DFT results

| Crystal | Case | Functional | Remark | Stable charge across the gap of Si [e] |
|---|---|---|---|---|
| N_Si–H complex near the Si(001)/Si4O5N2 interface | in the silicon, 7.3 Å away from interface 1 | TASK | one site in one model; shallow levels aren't counted; the passivant doesn't stay bonded at the defect | 0.00 |
| oxygen vacancy close to the Si(001)–SiO2 interface in structural model 3 | z = 0.4 Å into a-SiO2 (z = 0 at interface 1), bonding neighbors: 2 Si | HISS | one site in one model; shallow levels aren't counted | 0.00 |
| Si2N2O on Si(001) | Si dangling bond (backed by three Si, a centre of the Pb family) with added OH near the interface, 0.9 Å into the Si from interface 1 | HSE06 | one site in one model; shallow levels aren't counted; a lower structure may be missing; its depth differs with its charge | 0.00 |